First-principles data

Task: estimate the r2SCAN result for Ba2 Si4 Sr3 (P2₁/c).
Answer: Ba atomic magnetic moment μ(Ba) 0.05 μ_B